First-principles data

Calculations on the (100) surface of BiCu3S3 in P212121 with r²SCAN+rVV10 yield a γ_surf of 0.58 J/m^2.
Calculations on Hg4Te3Se in Pmn21 with DFT-HSE06 yield a computed band gap of 0.00 eV.
With DFT-r2SCAN, we obtain for hexagonal PuScB4 in #191 a bulk modulus B of 168 GPa.
With DFT-r2SCAN, we obtain for a (110)-oriented tetragonal ZrTe4 surface in #124 a γ_surf of 0.12 J/m^2.